Simulation summary

Na₂AcCrH₈ (P3̄m1) | DFT-r2SCAN | total magnetic moment per atom 0.00 μ_B/atom
Zr₂Mn₁₇ (Cm) | DFT-r2SCAN | total magnetic moment per atom 0.00 μ_B/atom
Ra₂VSe₄ (P2₁/m) | r2SCAN+rVV10 | total magnetic moment per atom 0.00 μ_B/atom
C14H26CuO20S2 (P-1) | r2SCAN+rVV10 | total magnetic moment per atom 0.02 μ_B/atom
Ba₃CaLa₂Cu₆O₁₃ (Cm) | r2SCAN+U | total magnetic moment per atom 0.00 μ_B/atom
VCr₃Ir₄ (I4/mmm) | DFT-r2SCAN | total magnetic moment per atom 0.00 μ_B/atom
Ba8Ni2Ag (C2/m) | DFT-r2SCAN | total magnetic moment per atom 0.04 μ_B/atom
BiMnO3 (P21/c) | r2SCAN+U | total magnetic moment per atom 0.80 μ_B/atom; vs lab value: BiMnO3 (perovskite): saturation moment per atom 0.72 μB